Task: estimate the r2SCAN meta-GGA result for Co2 Nb1 Si1 in Fm-3m.
Answer: R at 589 nm 46.42 %, n(589 nm) 5.127, extinction coefficient at 589 nm 0.856, n(193 nm) 1.740 and extinction coefficient at 193 nm 2.365

Q: What does PBEsol+SOC give for Bi2 Eu1 Mg1 in I4/mmm?
A: The maximum local spin moment is 6.531 μB and the largest magnitude of the atomic orbital moment μ_L is 0.311 μB.